DFT results

Calculations on Ti5Rh4Pt (space group P4/mmm) with r²SCAN yield a closest Ti–Rh contact distance of 2.63 Å and a closest Ti–Pt contact distance of 2.79 Å.